DFT results

Within PBEsol, CsCl-type RhIn is found to have a density of states within about 0.2 eV of the Fermi energy of 0.565 states/eV per atom and a Fermi velocity averaged over the Fermi surface of 4.052 10⁵ m/s.